hexagonal Hf5In3 in P63/mcm, Zr replacing Hf (ZrHf) (8-fold site), 1 in 20 by PBEsol → energy of substitution -0.19 eV
orthorhombic Ni13Cu3 in Amm2, Co replacing Ni (CoNi) (site 2 of 7), 1 in 26 by PBEsol → energy of substitution 0.04 eV
monoclinic In6GaAs7 in Cm, Pb replacing In (PbIn) (site 6 of 6), 1 in 18 by SevenNet-l3i5+D3(BJ) (machine-learned potential) → energy of substitution 0.80 eV
monoclinic ordered AgIn0.5Ga0.5SeTe in C2, Sb replacing Se (SbSe), 1 in 8 by LDA (remark: doubtful: it includes the strain energy of another functional's geometry) → energy of substitution 1.31 eV
trigonal TiPt2Se3Te3 in P3m1, Cl replacing Te (ClTe) (site 3 of 3), 1 in 12 by optPBE-vdW (remark: doubtful: it includes the strain energy of another functional's geometry) → energy of substitution -0.18 eV
rock-salt indium monotelluride, Pb replacing In (PbIn), 1 in 16 by HSE06 → energy of substitution -0.01 eV
rhombohedral PbSnSeTe in R-3m, As replacing Te (AsTe) (next to 6 Pb), 1 in 8 by PBEsol (remark: doubtful) → energy of substitution 0.91 eV
tetragonal TaFe2Al in P4/mmm, Si replacing Al (SiAl), 1 in 8 by r2SCAN → energy of substitution 0.20 eV
tetragonal Ba3NiO5 in I4/mcm, S replacing O (SO) (next to 6 Ba), 1 in 20 by r²SCAN+rVV10 (remark: doubtful: it includes the strain energy of another functional's geometry) → energy of substitution 2.11 eV
tetragonal VIr, As replacing vanadium (As_{V}), 1 in 16 by PBEsol → energy of substitution 0.85 eV
hexagonal InGaO3, Ru replacing In (RuIn), 1 in 6 by optB88-vdW (remark: doubtful: it includes the strain energy of another functional's geometry) → energy of substitution 2.41 eV
monoclinic La2Pt2Ge3 in P21/m, K replacing La (KLa) (9-fold site), 1 in 8 by HSE06 → energy of substitution 2.89 eV
IrSn2 in Fm-3m, Ti substituting for Sn, 1 in 16 by OFR2 (remark: doubtful: it includes the strain energy of another functional's geometry) → energy of substitution -1.31 eV
hexagonal Ni3InSn2 in P6/mmm, Mg replacing In (MgIn), 1 in 6 by HSE06 → energy of substitution -0.01 eV
orthorhombic calcium titanate in Pnma, Zn replacing Ca (ZnCa), 1 in 8 by r2SCAN (remark: doubtful: it includes the strain energy of another functional's geometry) → energy of substitution 4.39 eV
ilmenite-type zinc metastannate, W replacing Zn (WZn), 1 in 8 by r2SCAN → energy of substitution 2.48 eV
hexagonal Mo4InGeC2 in P-6m2, N replacing C (NC), 1 in 8 by PBEsol → energy of substitution -0.16 eV
Ti4AgIn3 in Fmmm, Zn substituting for In (next to 4 Ag and 8 Ti), 1 in 12 by r2SCAN → energy of substitution 0.43 eV
monoclinic yttrium zirconate in C2/m, N replacing O (NO) (4-fold site), 1 in 21 by HSE06 → energy of substitution 5.72 eV
orthorhombic YAlGeO5 in Pbam, F replacing O (FO) (next to 2 Ge), 1 in 20 by HSE06 (remark: doubtful: it includes the strain energy of another functional's geometry) → energy of substitution 1.91 eV
TaPt3S4Se4 in P3m1, I substituting for S (site 4 of 4), 1 in 12 by HSE06+D3(BJ) → energy of substitution 0.37 eV
trigonal TiTa5Al2C4 in P3m1, Ge replacing Al (GeAl) (next to 6 Al and 6 Ta), 1 in 8 by HSE06 → energy of substitution 0.61 eV
monoclinic Li5AlS4 in P21/m, Ge replacing Al (GeAl), 1 in 4 by r2SCAN → energy of substitution 3.57 eV
laitakarite (Bi4Se3), In replacing Bi (InBi) (6-fold site), 1 in 16 by PET-OMAD-S+D3(BJ) (machine-learned potential) → energy of substitution -0.33 eV